Computed values

At the HSE06 ΔSCF on r²SCAN geometries level, an In atom (with a share of the trapped electrons; neighbours O at 2.12, 2.18 and 2.18 Å; nearest metal Zn at 2.49 Å; 4.74 Å from the defect) at interstitial H (charge -1; as a hydroxyl; nearest metals Zn at 2.4 Å, In at 2.7 Å, In at 2.8 Å, Zn at 2.9 Å and In at 2.9 Å) in low-density a-InGaZnO4 model with ρ = 4.75 g·cm⁻³ (remark: not checked against measurements; a learned potential made the glass; metals trap two of the electrons, and in HSE06 such forms are almost never as stable as charge +1; includes a lasting rearrangement of the glass; without the cell's charged background, about 0.2 eV higher per unit of positive charge) shows an In 3d chemical shift in binding energy, referenced to the average of all In sites in the defect-free film of -0.43 eV.
At the HSE06 ΔSCF on r²SCAN geometries level, an In atom (with a share of the trapped electrons; neighbours O at 2.18, 2.19, 2.20 and 2.25 Å; nearest metal In at 3.04 Å; 2.29 Å from the defect) at interstitial H (charge -1; as a hydroxyl; nearest metals In at 2.3 Å, In at 2.6 Å, In at 2.7 Å, In at 2.8 Å and In at 3.0 Å) in am-In2O3 (remark: not checked against measurements; a learned potential made the glass; it may ionize in a larger cell; metals trap two of the electrons, and in HSE06 such forms are almost never as stable as charge +1; includes a lasting rearrangement of the glass; without the cell's charged background, about 0.2 eV higher per unit of positive charge) shows an In 3d chemical shift in binding energy, referenced to the average of all In sites in the defect-free film of 0.01 eV.
At the HSE06 ΔSCF on r²SCAN geometries level, an In atom (neighbours O at 2.18, 2.18, 2.19, 2.19 and 2.20 Å; H at 1.89 Å; nearest metal Ga at 2.97 Å; 1.89 Å from the defect) at an O vacancy holding two H (charge 0; as two H on metals; the missing O was bonded to 3 In; nearest metals In at 1.9 Å, In at 2.2 Å, In at 2.3 Å, Zn at 2.9 Å and Zn at 3.2 Å) in a-In–Ga–Zn–O with cation ratio In:Ga:Zn = 4:2:3 (remark: not checked against measurements; a learned potential made the glass) shows an In 3d chemical shift in binding energy, referenced to the average of all In sites in the defect-free film of -0.11 eV.